DFT results

ωB97X-D3(BJ) run on reactant complex of the gas-phase abstraction Rh(C2H4)2(acac) + OH → Rh(CH3C(O)CHC(CH2)O)(C2H4)2 + H2O, doublet; acac: acetylacetonate finished: C-H distance (bond that the reaction breaks) = 1.10 Å, C-H Mayer bond order (bond that the reaction breaks) = 0.95, O-H distance (bond that the reaction forms) = 4.27 Å, O-H Mayer bond order (bond that the reaction forms) = 0.00
ωB97X-D3(BJ) run on gaseous CHFBrI⁻, doublet, in loosely held pieces, anion of: bromofluoroiodomethane finished: C-H distance = 1.097 Å, C-F distance = 1.338 Å, C-Br distance = 1.881 Å, C-I distance = 3.778 Å
ωB97X-D3(BJ) run on the gas-phase abstraction Cu(iPr-amd) + Cl → Cu(CH3CH(CH3)NC(CH3)NC(CH3)CH3) + HCl, iPr-amd: N,N'-diisopropylacetamidinate finished: C-H distance (reacting bond in the first reactant) = 1.11 Å, C-H Mayer bond order (reacting bond in the first reactant) = 0.90, Hirshfeld charge on the Cu in the first reactant = 0.36 e, Hirshfeld charge on the C at the reaction site in the first reactant = -0.01 e
ωB97X-D3(BJ) run on gas-phase abstraction Pt(MeCp)(CH3)3 + Cl → Pt(MeCp)(CH2)(CH3)2 + HCl finished: C-H distance (reacting bond in the first reactant) = 1.10 Å, C-H Mayer bond order (reacting bond in the first reactant) = 0.96, Hirshfeld charge on the Pt in the first reactant = 0.49 e, Hirshfeld charge on the C at the reaction site in the first reactant = -0.22 e
ωB97X-D3(BJ) run on the reactant complex of the gas-phase abstraction Cu(iPr-amd) + OH → Cu(CH3CH(CH3)NC(CH2)NCH(CH3)CH3) + H2O, doublet; iPr-amd: N,N'-diisopropylacetamidinate finished: C-H distance (bond that the reaction breaks) = 1.10 Å, C-H Mayer bond order (bond that the reaction breaks) = 0.94, O-H distance (bond that the reaction forms) = 5.97 Å, O-H Mayer bond order (bond that the reaction forms) = 0.00
ωB97X-D3(BJ) run on gas-phase oxidative addition MoCp(CO)(NO) + CH4 → MoH(CH3)Cp(CO)(NO) finished: C-H distance (reacting bond in the second reactant) = 1.10 Å, C-H Mayer bond order (reacting bond in the second reactant) = 1.00, Hirshfeld charge on the C in the second reactant = -0.17 e
ωB97X-D3(BJ) run on oxidative addition reaction Pt(CH3)2 + CH4 → PtH(CH3)3 in the gas phase (remark: a species has a lower, rearranged form) finished: C-H distance (broken bond, in the product) = 3.75 Å, C-H Mayer bond order (broken bond, in the product) = 0.15, Pt-C distance (new bond in the product) = 2.11 Å, Pt-C Mayer bond order (new bond in the product) = 0.76, Pt-H distance (new bond in the product) = 1.64 Å, Pt-H Mayer bond order (new bond in the product) = 0.82
ωB97X-D3(BJ) run on gaseous CH⁻, triplet, anion of: methylidyne finished: C-H distance = 1.139 Å
ωB97X-D3(BJ) run on post-reactive complex for CH3CH2OH + Si(O)(OSiH3)3 → CH3CHOH + Si(OH)(OSiH3)3 (gas phase), doublet; second reactant: a molecular model of a non-bridging oxygen, which is an Si-O radical; surface modeled: silica finished: C-H distance (bond that the reaction breaks) = 2.17 Å, C-H Mayer bond order (bond that the reaction breaks) = 0.12, O-H distance (bond that the reaction forms) = 0.97 Å, O-H Mayer bond order (bond that the reaction forms) = 0.88
ωB97X-D3(BJ) run on the gas-phase reaction Si(OCH3)3(CH2CH2CH3) + Si(O)(OSiH3)3 → Si(OCH3)3(CH2CH2CH2) + Si(OH)(OSiH3)3, second reactant: a molecular model of a non-bridging oxygen, which is an Si-O radical; surface modeled: silica finished: C-H distance (reacting bond in the first reactant) = 1.10 Å, C-H Mayer bond order (reacting bond in the first reactant) = 0.97, Hirshfeld charge on the C at the reaction site in the first reactant = -0.12 e
ωB97X-D3(BJ) run on reactant complex of the gas-phase abstraction Pt(CH3)2(cod) + CH3 → Pt(CH2)(CH3)(cod) + CH4, doublet; cod: 1,5-cyclooctadiene finished: C-H distance (bond that the reaction breaks) = 1.10 Å, C-H Mayer bond order (bond that the reaction breaks) = 0.93, C-H distance (bond that the reaction forms) = 2.77 Å, C-H Mayer bond order (bond that the reaction forms) = 0.00
ωB97X-D3(BJ) run on transition state of the gas-phase abstraction Ru(C2H5)Cp(CO)2 + H → Ru(C2H4)Cp(CO)2 + H2, doublet pathway finished: C-H distance (breaking bond) = 1.32 Å, C-H Mayer bond order (breaking bond) = 0.53, H-H distance (forming bond) = 0.98 Å, H-H Mayer bond order (forming bond) = 0.46
ωB97X-D3(BJ) run on AlH(CH3)2···NH2 pre-reaction complex for gas-phase abstraction leading to AlH(CH2)(CH3) + NH3, in the doublet electronic state finished: C-H distance (bond that the reaction breaks) = 1.10 Å, C-H Mayer bond order (bond that the reaction breaks) = 0.94, N-H distance (bond that the reaction forms) = 3.31 Å, N-H Mayer bond order (bond that the reaction forms) = 0.00
ωB97X-D3(BJ) run on reactant complex of the gas-phase reaction Si(CH3)3(NHSi(CH3)3) + Si(O)(OSiH3)3 → Si(CH2)(CH3)2(NHSi(CH3)3) + Si(OH)(OSiH3)3, doublet; second reactant: a molecular model of a non-bridging oxygen, which is an Si-O radical; surface modeled: silica finished: C-H distance (bond that the reaction breaks) = 1.10 Å, C-H Mayer bond order (bond that the reaction breaks) = 0.92, O-H distance (bond that the reaction forms) = 2.55 Å, O-H Mayer bond order (bond that the reaction forms) = 0.00
ωB97X-D3(BJ) run on the gas-phase abstraction Co(tmeda)Cl2 + CH3 → Co(CH3N(CH3)CH2CHN(CH3)CH3)Cl2 + CH4, tmeda: tetramethylethylenediamine finished: C-H distance (reacting bond in the first reactant) = 1.11 Å, C-H Mayer bond order (reacting bond in the first reactant) = 0.93, Hirshfeld charge on the Co in the first reactant = 0.26 e, Hirshfeld charge on the C at the reaction site in the first reactant = -0.02 e
ωB97X-D3(BJ) run on gaseous CHClBrI, name: bromochloroiodomethane finished: C-H distance = 1.083 Å, C-Cl distance = 1.752 Å, C-Br distance = 1.919 Å, C-I distance = 2.117 Å, Br-C-Cl angle = 111 degrees, Br-C-H angle = 107 degrees
ωB97X-D3(BJ) run on the gas-phase abstraction Ni(dmap)2 + H → Ni(CH3N(CH2)CH2CH(CH3)O)(dmap) + H2, dmap: 1-dimethylamino-2-propoxide finished: C-H distance (reacting bond in the first reactant) = 1.10 Å, C-H Mayer bond order (reacting bond in the first reactant) = 0.96, Hirshfeld charge on the Ni in the first reactant = 0.17 e, Hirshfeld charge on the C at the reaction site in the first reactant = -0.05 e
ωB97X-D3(BJ) run on gaseous CHF3⁻, doublet, in loosely held pieces, anion of: trifluoromethane (remark: the ion is at best metastable) finished: C-H distance = 1.200 Å, shortest C-F distance = 1.369 Å
ωB97X-D3(BJ) run on the gas-phase abstraction Ni(dmap)2 + OH → Ni(CH3N(CH3)CH2CH(CH2)O)(dmap) + H2O, dmap: 1-dimethylamino-2-propoxide finished: C-H distance (reacting bond in the first reactant) = 1.10 Å, C-H Mayer bond order (reacting bond in the first reactant) = 0.96, Hirshfeld charge on the Ni in the first reactant = 0.17 e, Hirshfeld charge on the C at the reaction site in the first reactant = -0.13 e
ωB97X-D3(BJ) run on the reactant complex of the gas-phase abstraction Rh(Me-amd)(CO)2 + H → Rh(CH3NC(CH2)NCH3)(CO)2 + H2, doublet; Me-amd: N,N'-dimethylacetamidinate finished: C-H distance (bond that the reaction breaks) = 1.10 Å, C-H Mayer bond order (bond that the reaction breaks) = 0.94, H-H distance (bond that the reaction forms) = 3.94 Å, H-H Mayer bond order (bond that the reaction forms) = 0.00
ωB97X-D3(BJ) run on reactant complex of the gas-phase abstraction Ni(EtCp)2 + H → Ni(cyclo[C(CHCH3)CHCHCHCH])(EtCp) + H2, in the doublet electronic state finished: C-H distance (bond that the reaction breaks) = 1.10 Å, C-H Mayer bond order (bond that the reaction breaks) = 0.93, H-H distance (bond that the reaction forms) = 2.38 Å, H-H Mayer bond order (bond that the reaction forms) = 0.00
ωB97X-D3(BJ) run on transition state of the gas-phase abstraction Ni(acac)2 + OH → Ni(CH3C(O)CHC(CH2)O)(acac) + H2O, quartet path; acac: acetylacetonate finished: C-H distance (breaking bond) = 1.29 Å, C-H Mayer bond order (breaking bond) = 0.60, O-H distance (forming bond) = 1.39 Å, O-H Mayer bond order (forming bond) = 0.32
ωB97X-D3(BJ) run on transition state on the gas-phase abstraction pathway from Ga(CH3)3 + H to Ga(CH2)(CH3)2 + H2, doublet pathway finished: C-H distance (breaking bond) = 1.35 Å, C-H Mayer bond order (breaking bond) = 0.48, H-H distance (forming bond) = 0.95 Å, H-H Mayer bond order (forming bond) = 0.48
ωB97X-D3(BJ) run on reactant complex of the gas-phase abstraction Rh(Me-amd)(CO)2 + H → Rh(CH3NC(CH3)NCH2)(CO)2 + H2, doublet; Me-amd: N,N'-dimethylacetamidinate finished: C-H distance (bond that the reaction breaks) = 1.11 Å, C-H Mayer bond order (bond that the reaction breaks) = 0.95, H-H distance (bond that the reaction forms) = 3.34 Å, H-H Mayer bond order (bond that the reaction forms) = 0.00